{"compound": "intermetallic AgAl", "space_group": "P-6m2, hexagonal", "system": "neutral v(Ag), 36-atom simulation cell", "method": "DFT (PBEsol)", "density of states within about 0.4 eV of the Fermi energy [states/eV per atom]": 0.244}
{"compound": "AlGaNAs", "space_group": "P3m1, trigonal", "method": "DFT (PBEsol)", "unit-cell parameter a [Å]": 3.566, "length of lattice vector c [Å]": 5.990}
{"compound": "AlBSb2", "space_group": "R3m, rhombohedral", "system": "neutral Al(B), 28-atom simulation cell", "method": "r2SCAN meta-GGA", "average displacement of first-nearest-neighbor atoms away from the defect site [Å]": 0.270, "maximum displacement of a host atom from its unrelaxed position [Å]": 0.296}
{"compound": "Zn2SnO4", "space_group": "Pbam", "measured": "Zn2SnO4 (spinel, Fd-3m): density 6.393 g/cm³ (X-ray density)", "method": "DFT (PBE)", "theoretical density [g/cm3]": 6.178, "average nearest-neighbour interatomic distance [Å]": 1.976, "unit-cell parameter a [Å]": 5.246, "b-axis lattice constant [Å]": 9.728, "length of lattice vector c [Å]": 3.302, "Zn–neighbour distance averaged over the 6 closest atoms [Å]": 2.339}